Simulation summary

The (001) surface of Fe4Pd4Ni in I4/mmm (7.2 Å film) was studied in DFT (r2SCAN) (remark: doubtful), where its spin polarisation near the Fermi level equals -77.34 %.
Within r2SCAN+D3(BJ)-ATM, Ba2LaRuS3O3 in #42 is found to have a largest spin moment on one atom of 1.600 μB.
Within rVV10, a nanosheet of alpha-Nb3Br8 (1-layer-thick film) is found to have a work function of 4.59 eV.
Ni substituting for Si in Hf2ZnSi in P-1 (1 in 8) was studied in DFT (PBEsol), where its substitution energy equals 1.67 eV.
Within PET-MAD-S 1.6 (machine-learned potential), a neutral Pt vacancy (V(Pt)) (site 3 of 4) in Y3Pt8Cu in #8 (36-atom supercell, elemental reference states) is found to have a formation energy of 2.24 eV.
Within hybrid DFT (HSE06), W3Mo3Ru7 in #160 is found to have a density of states within about 0.4 eV of the Fermi level of 0.775 states/eV per atom.
Within rev-vdW-DF2, thortveitite-type Sc2Ge2O7 in C2/m is found to have a computed widest gap near the Fermi level of 4.461 eV and a computed gap between filled and empty levels of 4.461 eV.
A neutral S-on-Se antisite (site 3 of 4) in Ge8S3Se5 in P1 (32-atom cell) was studied in optB86b-vdW, where its computed widest gap near the Fermi level equals 1.022 eV and its computed gap between filled and empty levels equals 1.022 eV.
LiCu3 in #221 was studied in DFT (PBEsol), where its density of states within about 0.4 eV of the Fermi level equals 0.294 states/eV per atom.
Within DFT (PBEsol), a neutral Co-on-Mo antisite in MoIrCo2 in P4/mmm (32-atom cell, from the pure elements) is found to have a formation energy of 0.71 eV.
an YAgS2(110) slab in #12 (film thickness 11.5 Å) was studied in DFT (r2SCAN), where its surface energy equals 0.67 J/m².
Within DFT (PBEsol), an Ag substitutional on Cu (Ag(Cu)) in LiCu2Si in #225 (1 of 16 replaced) is found to have a density of states within about 0.4 eV of the Fermi level of 0.215 states/eV per atom.
Within DFT-LDA, CaCu2Al2 in #129 (remark: doubtful) is found to have a density of states within about 0.2 eV of the Fermi level of 0.448 states/eV per atom.
a Nb5Pd2(100) slab in #139 (film thickness 6.6 Å) was studied in r2SCAN+SOC, where its density of states within about 0.2 eV of the Fermi level equals 1.182 states/eV per atom.
Within DFT (PBEsol), Nb4B2SnGe in #187 is found to have a density of states within about 0.2 eV of the Fermi level of 0.519 states/eV per atom.
Neutral antisite Pd on the vanadium sublattice (Pd(V)) (site 2 of 7) in V13Pd3 in #38 (Pd-rich environment, 32 atoms per supercell) was studied in PET-MAD-S 1.6 (machine-learned potential), where its formation energy equals -0.62 eV.
Within r2SCAN+rVV10, neutral antisite Pt on the Fe sublattice (Pt(Fe)) (next to 6 Ni, 4 Pd and 2 Pt) in Fe3PtPd3Ni5 in #6 (24-atom supercell, elemental reference states) (remark: doubtful: it includes the strain energy of another functional's geometry) is found to have a formation energy of 0.49 eV.
Y3MoO6 in #148 was studied in DFT (r2SCAN), where its largest spin moment on one atom equals 1.987 μB.
An Au substitutional on W (Au(W)) in hexagonal WSi2 in #180 (1 of 9 replaced) was studied in SevenNet-l3i5+D3(BJ) (machine-learned potential), where its substitution energy equals 2.77 eV.
ZrNiSi in #44 was studied in MS1 (remark: doubtful: it includes the strain energy of another functional's geometry), where its formation energy equals -0.81 eV per atom.
Within EAM (force field), Ti5Mo3 in P4/mmm is found to have an elastic constant C44 of 95.44 GPa and a Poisson's ratio (Hill average) of 0.305.
Within DFT (r2SCAN), WRuO4 in #65 is found to have a lattice constant a of 6.765 Å, a lattice constant b of 6.859 Å, a lattice constant c of 2.826 Å, a density of 8.838 g/cm³, a mean distance to the nearest neighbour of 1.962 Å and a shortest distance between two atoms of 1.920 Å.
A Sc substitutional on Mo (Sc(Mo)) (site 2 of 2) in TaMo3Se8 in #44 (1 of 6 replaced) was studied in rVV10, where its density of states within about 0.4 eV of the Fermi level equals 0.618 states/eV per atom.
The neutral O interstitial (O(i)) in Ti6NiBi2 in #157 (27-atom supercell, elemental reference states) was studied in DFT (r2SCAN), where its formation energy equals -4.21 eV.
Within DFT (PBEsol), a Mg2Zn3SSe4(010) slab in #8 (film thickness 8.1 Å) is found to have an electron affinity of 3.67 eV.
A Ba substitutional on Cs (Ba(Cs)) in Cs2MgSnTe4 in #121 (1 of 8 replaced) was studied in DFT-LDA (remark: doubtful: it includes the strain energy of another functional's geometry), where its substitution energy equals -0.91 eV.
Within DFT (PBEsol), TiCr2MnO8 in #8 is found to have a longitudinal speed of sound in a polycrystal of 8.376 km/s, a transverse speed of sound in a polycrystal of 4.178 km/s and an elastic Debye temperature of 628.0 K.
Within DFT (PBEsol), a Ni7Zn3(010) slab in #12 (film thickness 7.2 Å) is found to have a density of states within about 0.2 eV of the Fermi level of 1.102 states/eV per atom, a spin polarisation near the Fermi level of -45.88 % and a largest spin moment on one atom of 0.488 μB.
Within rVV10, a P substitutional on S (P(S)) (site 6 of 8) in Ta2WVS8 in #156 (1 of 24 replaced) is found to have a substitution energy of 1.80 eV.
The (0001) surface of Co2GaGe2 in P-3m1 (9.4 Å film) was studied in DFT (PBEsol), where its density of states within about 0.2 eV of the Fermi level equals 0.550 states/eV per atom.
Within r2SCAN+rVV10, a Zn substitutional on Cu (Zn(Cu)) in V4AuCuC2 in #187 (1 of 4 replaced) is found to have a substitution energy of -0.62 eV.
an alpha-ZrSi(110) slab (film thickness 6.6 Å) was studied in hybrid DFT (HSE06), where its computed band gap equals 0.00 eV. When bulk ZrSi (B27, Pnma) is measured, the band gap is 0 eV (metallic, no gap).